SiC (P63mc), cleavage on the (0001) plane, 6H polytype, cut between atomic planes 1.89 Å apart, with Si outermost on one side and C on the other / PBEsol on rescaled r2SCAN geometries (remark: not checked against measurements) / maximum traction under rigid separation (estimated at the r2SCAN peak-traction opening): 55.7 GPa